Simulation summary

Calculations on the O atom (of those within 4 Å) whose 1s level changes most at an O vacancy (charge +2) in amorphous InGaZnO4 with HSE06 ΔSCF on r²SCAN geometries (remark: not checked against measurements; a learned potential made the glass; without the cell's charged background, about 0.2 eV higher per unit of positive charge; some sites include a lasting rearrangement of the glass) yield an O 1s BE shift vs. the defect-free film's O mean (average of 71 sites) of 0.38 eV, an O 1s core-level shift (CLS) from the mean O 1s BE of the defect-free film, minimum across 71 sites of -0.64 eV, an O 1s core-level shift (CLS) from the mean O 1s BE of the defect-free film, maximum across 71 sites of 1.31 eV and a ΔE_B(O 1s) averaged over the 5 sites with a first coordination shell of 2 In and 1 Ga, measured from the mean O value in the film without defects of 0.15 eV.
Calculations on an O atom (bonded to 2 Si at 1.62 Å with an angle of 132°; 3.3 Å from the defect's centre; 2.5 Å into the amorphous SiO2 from the interface) at a Si dangling bond (backed by three Si, a centre of the Pb family) with added F (charge 0; 0.1 Å into the Si from the interface) in a stack of SiO2 film on the Si(110) substrate with PBEsol ΔSCF on HSE06 geometries (remark: atoms' shifts narrowly missed their lab check; one small model of the interface) yield a change in the same atom's O 1s binding energy on introducing the defect of -0.07 eV, an initial-state contribution to the O 1s core-level shift relative to the same atom without the defect of -0.11 eV and a final-state component of the O 1s CLS vs. the same atom in the defect-free cell of 0.04 eV.
Calculations on the lithium-lithium pair (Li_Ga–Li_Ga) in β-gallium(III) oxide (charge 0, on the Ga site with 4 O at 1.84 to 1.87 Å, atom: O with 1 O at 1.50 Å, 2 Ga at 1.96 to 2.14 Å and 1 Li at 2.05 Å, 2.1 Å from the defect) with HSE06 ΔSCF on r²SCAN geometries (remark: such values missed their lab check) yield an O 1s core-level shift relative to the same site in the perfect crystal of 2.49 eV and an O 1s BE shift referenced to the mean over O sites in the pristine host of 2.62 eV.
With r²SCAN ΔSCF on HSE06 geometries, we obtain for an O atom (bonded to 1 H at 0.98 Å, 1 Ga at 1.99 Å and 1 In at 2.18 Å; bonded to the added H; 5.4 Å into the amorphous InGaZn4O7 from the interface) at Si on Zn's site with added H (charge +3; 3.7 Å into the amorphous InGaZn4O7 from the interface) in a stack of a-HfO2/a-InGaZn4O7 stack (remark: atoms' shifts narrowly missed their lab check; one small model of the interface; includes a wider rearrangement of the stack) a ΔBE(O 1s) vs. the interior mean of defect-free amorphous InGaZn4O7 of 2.10 eV.
With HSE06 ΔSCF, we obtain for an O atom (bonded to 2 Si at 1.72 to 1.73 Å and 1 In at 2.19 Å; 4.6 Å from the defect's centre; 0.3 Å into the amorphous SiO2 from the interface) at an O vacancy (charge +2; 2.9 Å into the amorphous SiO2 from the interface) in a stack of a-SiO2 on a-InGaZnO4 (model 2) (remark: atoms' shifts narrowly missed their lab check; one small model of the interface; includes a wider rearrangement of the stack; atoms move off their sites; includes this model's interface dipole; not converged with the cell's size) a ΔBE(O 1s) vs. the interior mean of defect-free amorphous InGaZnO4 of 3.55 eV.
Calculations on an O atom (bonded to C, and to 3 La of the surface) of intact adsorbed Mo(CO)6 on clean (0001) surface of hexagonal La2O3 (coverage 0.83 per nm²) with PBEsol ΔSCF on r²SCAN+rVV10 geometries (remark: not checked against measurements; a bond of the surface opens; a little less sure, as it converged slowly) yield a ΔE_B(O 1s) vs. O bonded to C in gas-phase molybdenum hexacarbonyl of -4.08 eV.
With r²SCAN ΔSCF on r²SCAN+rVV10 geometries, we obtain for an O atom (bonded to C, and to Zr of the surface; one of 2 alike) of intact adsorbed CO2 on hydroxylated m-ZrO2(-111) at a bridging OH coverage of 4.5 nm⁻² (coverage 0.75 per nm²) (remark: not checked against measurements; a bond of the surface opens) an O 1s core-level shift (CLS) from the line of O bound to C in gas-phase CO2 of -4.87 eV, an initial-state component of the O 1s binding energy shift with respect to O bound to C in gaseous CO2 of -2.24 eV and a final-state contribution to the O 1s core-level shift relative to O bonded to C in gas-phase CO2 of -2.63 eV.
With r²SCAN ΔSCF, we obtain for an O atom (of a hydroxyl; neighbours Ga at 1.87 Å (which has 5 O), Ga at 2.14 Å (5 O); H at 0.971 Å; 0.97 Å from the defect) at interstitial H (charge -1; as a hydroxyl; nearest metals Ga at 2.3 Å, Ga at 2.8 Å, Ga at 2.8 Å, Ga at 2.8 Å and Ga at 3.2 Å) in amorphous oxide of In and Ga in the atomic ratio 1:5 (remark: a learned potential made the glass; the structure isn't a minimum in HSE06; metals trap two of the electrons, and in HSE06 such forms are almost never as stable as charge +1; without the cell's charged background, about 0.2 eV higher per unit of positive charge) an E_B(O 1s) − ⟨E_B(O 1s, defect-free film)⟩ of 1.04 eV.
Calculations on an O atom (in C5H7O; bonded to C, and to 3 Ti of the surface) of reacted acetylacetone (enol) (split into C5H7O (on Ti), O (on Ti) and H (on Ti)) on bare Ti(0001) (coverage 0.84 per nm²) with r²SCAN ΔSCF on r²SCAN+rVV10 geometries (remark: not checked against measurements; other products may be lower) yield a core-level O 1s binding-energy shift (relative to O bonded to C in gaseous Hacac, after adding the adsorbate-free surface's work function) of -1.02 eV, an initial-state part of the O 1s shift (relative to O bonded to C in gaseous Hacac, after adding the adsorbate-free surface's work function) of 2.27 eV and a final-state (screening) part of the O 1s shift (relative to O bonded to C in gaseous Hacac, after adding the adsorbate-free surface's work function) of -3.29 eV.
With HSE06 ΔSCF on r²SCAN geometries, we obtain for an O atom (neighbours Ga at 1.85 Å (which has 4 O), In at 2.10 Å (5 O), In at 2.16 Å (5 O)) in amorphous oxide of In and Ga in the atomic ratio 1:2 (defect-free, quenched sample 5) (remark: not checked against measurements; a learned potential made the glass) an E_B(O 1s) − ⟨E_B(O 1s, defect-free film)⟩ of 0.26 eV.
Calculations on an O atom (neighbours Zn at 2.00 Å (which has 4 O), In at 2.09 Å (4 O), Zn at 2.11 Å (4 O), In at 2.30 Å (6 O); 2.69 Å from the defect) at an O vacancy (charge +2; the missing O was bonded to 2 In and 2 Zn; nearest metals Zn at 2.1 Å, In at 2.2 Å, In at 2.3 Å, Zn at 2.4 Å and Zn at 3.2 Å) in amorphous In-Ga-Zn-O (In:Ga:Zn = 5:1:6) with LAK ΔSCF on r²SCAN geometries (remark: not checked against measurements; a learned potential made the glass; without the cell's charged background, about 0.2 eV higher per unit of positive charge) yield an E_B(O 1s) − ⟨E_B(O 1s, defect-free film)⟩ of 0.58 eV.
With r²SCAN ΔSCF on HSE06 geometries, we obtain for an O atom (bonded to 4 Hf at 2.07 to 2.78 Å; 4.7 Å from the defect's centre; 4.0 Å into the amorphous HfO2 from the interface) at an O vacancy (charge +2; 0.4 Å into the amorphous HfO2 from the interface) in a stack of a-HfO2/a-In3GaZn2O8 stack (remark: atoms' shifts narrowly missed their lab check; one small model of the interface; includes a wider rearrangement of the stack; atoms move off their sites) a ΔBE(O 1s) vs. the interior mean of defect-free amorphous HfO2 of 0.44 eV.